[scalar-relativistic PBE0] an isolated pair of neutral Fe and Pt atoms, lowest electronic state found, relative to the separate atoms (remark: not checked against measurements; lacks spin-orbit coupling, which matters here): interaction energy (1.6 Å apart) = 5.535 eV, interaction energy (1.8 Å apart) = -0.345 eV, interaction energy (2 Å apart) = -2.469 eV
[ωB97M-V//ωB97X-D3(BJ)] gas-phase dissociative electron attachment e⁻ + GaH2Ph → GaHPh + H⁻ (remark: not checked against measurements): thermochemical threshold energy at 0 K = 2.70 eV
[DFT (r2SCAN)] zinc blende AlN with Ca on 8.33% of the cation sites and Hf on 8.33% of the cation sites, stress-free, one quasi-random Al40Ca4Hf4N48 cell (remark: the same calculation in HSE06 missed its lab check): calculated band gap (counting any defect levels) = 2.41 eV
[ωB97M-V without VV10//ωB97X-D3(BJ)] gaseous SiBr3I, name: tribromoiodosilane: dipole moment = 0.31 D
[hybrid DFT (HSE06)] wurtzite AlN in P63mc, Sb-on-N substitution, lowest-energy structure taken separately for each charge (remark: not checked against measurements): relaxation volume (charge +1, Fermi level at the valence band top) = 22.3 Å³, relaxation volume (charge +1, Fermi level at the conduction band bottom) = 29.3 Å³, slope of the formation energy with tensile biaxial strain in the (001) plane (charge +1, Fermi level at the valence band top) = -446 meV/%, slope of the formation energy with tensile strain under uniaxial stress along [100] (charge +1, Fermi level at the valence band top) = -158 meV/%
[ωB97M-V/SMD//B3LYP-D4 with 12 explicit outer waters] aqueous-phase [Co(C2H3O2)2(H2O)4], octahedral, quartet, ligand bound by 2 carboxyl O; ligand, in any protonation state: acetate: total intrinsic atomic orbital charge on the outer waters = -0.04 e
[transition-state theory on optB88-vdW//r²SCAN+rVV10] amorphous HfO2 surface with an OH density of 6.7 nm⁻², reaction MoO2Cl2 → MoO2Cl* + Cl* at a full inhibitor layer of butylphosphonic acid (bound by BuPO3H2 + OH* → PC4H10O3* + H2O; 3.3 per nm²), less one molecule per cell,, lateral cell area 1.19 nm², under 10 Pa of gas (remark: not checked against measurements; one patch of a glass that a learned potential made; with estimated vibrations): log10 of the rate constant of the reaction from the adsorbed state in s⁻¹ (400 °C) = 10.2
[r²SCAN ΔSCF on r²SCAN+rVV10 geometries] Mo(110)-(2×1) with 0.5 ML of O in threefold hollow sites, Cl atom (bonded to Mo; Cl-Mo 2.26 Å) of intact adsorbed MoCl5, surface concentration Γ = 0.89 nm⁻² (remark: not checked against measurements; partly dissociated, with a bond stretched by over 18%; at best metastable, as a reacted form is lower; a charge-transfer final state, so the main line may lie higher): core-level Cl 2p3/2 binding-energy shift (relative to Cl bonded to H in gaseous HCl, after adding the adsorbate-free surface's work function) = -4.31 eV, final-state (screening) part of the Cl 2p3/2 shift (relative to Cl bonded to H in gaseous HCl, after adding the adsorbate-free surface's work function) = -3.97 eV
[harmonic transition-state theory on RPBE//rev-vdW-DF2] the reaction cyclo[CH(SiCl2)CHCHCHCH]* → cyclo[CH(SiCl)CHCHCHCH]* + Cl* on Ni/Si-terminated NiSi(111): log10 of the forward rate constant in s⁻¹ (200 °C) = 13.0, log10 of the forward rate constant in s⁻¹ (300 °C) = 13.1, log10 of the forward rate constant in s⁻¹ (400 °C) = 13.1, log10 of the backward rate constant in s⁻¹ (300 °C, per site at unit coverages) = 9.7
[RPBE at r²SCAN's lattice] β-Si3N4 in P63/m, Ge-on-Si substitution paired with a C-on-Si substitution, charge 0, Cs symmetry, local vibrational mode: the 2nd highest of 4, in a phonon gap (remark: its lab check passed, but had no case like this): harmonic wavenumber = 805 cm-1
[a collision-limit estimate on ωB97M-V//PBE0-D3(BJ)] gas-phase reaction [InCl2(SMe)]2 → 2 InCl2(SMe) (remark: not checked against measurements): log10 of an upper bound on the high-pressure rate constant in s⁻¹ (200 °C) = 1.1, log10 of an upper bound on the high-pressure rate constant in s⁻¹ (300 °C) = 4.4, log10 of an upper bound on the high-pressure rate constant in s⁻¹ (400 °C) = 6.7
[r²SCAN on r²SCAN+rVV10 geometries] Si32C16O48H32 supercell representing OSG (SiCOH) with one CH2 bridge per three oxygen bridges, one H2 molecule, at the minimum-energy site of one simulation cell, centre 2.73 Å from the closest atom of the guest-free glass, closest contact H···H = 2.65 Å (remark: not checked against measurements; the glass is a bond-switching model): solution energy (from the free gas, negative if bound) = -0.04 eV
[RPBE-D3//r²SCAN+rVV10] Si2H6 adsorption on Si(100)-2×1 with a single Cl on each atom of every dimer, adsorbed without dissociation, 0.85/nm² (remark: not checked against measurements; at best metastable, as a reacted form is lower in r2SCAN+rVV10): adsorption energy (negative if bound) = -0.22 eV
[hybrid DFT (HSE06)] interface model of monoclinic HfO2(001) on a-SiO2, Si atom (bonded to 1 H at 1.55 Å and 3 O at 1.60 to 1.63 Å; bonded to the added H; 0.8 Å into the amorphous SiO2 from the interface) at an O vacancy with added 2 H (charge +2; 0.1 Å into the monoclinic HfO2 from the interface) in a stack (remark: one small model of the interface): intrinsic-atomic-orbital (IAO) charge of Si (ground state) = 1.64 e
[ωB97M-V//ωB97X-D3(BJ)] gas-phase dissociation SiMe2Br2 → SiMe2Br + Br (remark: not checked against measurements): bond dissociation energy at 0 K = 4.16 eV
[transition-state theory with Eckart tunneling on PBE0-D3(BJ)//ωB97X-D3(BJ)] gas-phase reaction between GeH4 and GeH2 yielding the insertion product GeH3GeH3 (remark: the same calculation in ωB97M-V missed its lab check on rates; part of the path wasn't followed, so the barrier may be higher; overstated, as the saddle lies below the reactants; may be far slower at low pressure): log10 of the rate constant in cm³ molecule⁻¹ s⁻¹ (100 °C, high-pressure limit) = -9.4, log10 of the rate constant in cm³ molecule⁻¹ s⁻¹ (200 °C, high-pressure limit) = -9.4, log10 of the rate constant in cm³ molecule⁻¹ s⁻¹ (300 °C, high-pressure limit) = -9.4, log10 of the rate constant in cm³ molecule⁻¹ s⁻¹ (400 °C, high-pressure limit) = -9.6